[DFT (PBE)] eta-TiNi3(0001) surface, 14.6 Å thick layer: work function = 4.97 eV
[DFT (PBE)] Cr2Tl(100) surface (space group I4/mmm, no. 139), 4.5 Å thick layer (remark: doubtful): work function = 4.21 eV
[DFT (PBE)] WGeSi, slab cut parallel to the (010) plane, thickness ≈ 8 Å, indexed as {001} in the underlying tetragonal cell, Pd substituted for the outermost Ge: work function = 4.37 eV
[DFT (PBEsol)] TaMoN(100) surface (space group P4/nmm, no. 129), 6.2 Å thick layer: work function = 3.95 eV